Simulation summary

According to DFT-PBE, cubic CaZrO3 [Pm-3m] (remark: doubtful) has a hole effective mass (harmonic mean over directions) of 1.306 m0.

According to DFT-PBEsol, Ti3SrBa2O9 [Cmmm] (-1.5% biaxial strain in the (001) plane) (remark: doubtful) has a hole effective mass (harmonic mean over directions) of 1.214 m0.

At the DFT (r2SCAN) level, AlBN2 [Pmc21] (remark: doubtful) shows a hole effective mass (harmonic mean over directions) of 0.900 m0.

According to DFT-PBEsol, Sc2In3AlN6 [Pm] (+2% uniaxial strain along [100], other dimensions held) (remark: doubtful) has a hole effective mass (harmonic mean over directions) of 0.768 m0.

According to DFT (r2SCAN), TiHfSr2O6 [Pmm2] (+3% biaxial strain in the (001) plane) (remark: doubtful) has a hole effective mass (harmonic mean over directions) of 1.458 m0 and a strain energy of 25.39 meV/atom.

At the DFT (LDA) level, rock-salt rubidium bromide shows a hole effective mass (harmonic mean over directions) of 1.139 m0.

According to DFT (r2SCAN), HgZn3S4 [P3m1] has a hole effective mass (harmonic mean over directions) of 0.512 m0.

At the PBE+D3(BJ) level, GeSi4C7 [P-6] (+0.75% shear strain between [11-20] and [1-100]) (remark: doubtful: the gap is so narrow that the bands may be inverted) shows a hole effective mass (harmonic mean over directions) of 0.137 m0.

At the DFT (r2SCAN) level, hexagonal sodium carbonate (+4.5% biaxial strain in the (0001) plane) (remark: doubtful) shows a hole effective mass (harmonic mean over directions) of 2.399 m0.

At the DFT-PBEsol level, CuBiC2O6 [R-3] (remark: doubtful) shows a hole effective mass (harmonic mean over directions) of 2.858 m0.

At the DFT (r2SCAN) level, Ti2ZrPb3O9 [Cmmm] (at 4 GPa) shows a hole effective mass (harmonic mean over directions) of 0.490 m0.

At the DFT-PBE level, ferroelectric LiTaO3 [R3c] (+1.5% uniaxial strain along [11-20], other dimensions held) (remark: doubtful) shows a hole effective mass (harmonic mean over directions) of 2.078 m0.